Task: estimate the r²SCAN+rVV10 result for monoclinic KScSn<sub>2</sub>S<sub>6</sub> (C2/m, no. 12).
Answer: formation enthalpy -1.13 eV per atom

Task: estimate the LDA result for Cr7B10 (Cmmm) (compare: elements).
Answer: LDA equilibrium volume 7.52 Å³/atom, LDA formation energy -0.500 eV per atom and largest magnetic moment on any atom from DFT-LDA 0.00 μB

Q: What does PBE give for TaBe2C2 (P-3m1) (no spin)?
A: The formation enthalpy is -0.33 eV per atom.

Q: What does r²SCAN+rVV10 give for Cs2GaSnBr6 (R3m)?
A: The mean atomic volume is 35.4 Å³/atom.

Task: estimate the PBE result for NaCuZrSe3 (Cmcm).
Answer: ρ<sub>calc</sub> 5.10 g/cm^3, energy relative to the most stable decomposition products 8 meV per atom and cohesive energy per atom 4.18 eV per atom

Task: estimate the a learned potential (on structures that it relaxed and DFT didn't) result for tetragonal LiAg<sub>2</sub>VO<sub>4</sub> (I-4, no. 82) (ion: Ag, by: vacancy, directions: 3).
Answer: Ag vacancy migration barrier for 3D diffusion (machine-learning potential) 0.14 eV

Task: estimate the r²SCAN result for triclinic CuMnF<sub>6</sub> (P-1, no. 2).
Answer: magnetic moment per atom 0.25 Bohr magnetons per atom

Task: estimate the r²SCAN result for orthorhombic CsPdO<sub>2</sub> (Cmcm, no. 63).
Answer: compression modulus 31 GPa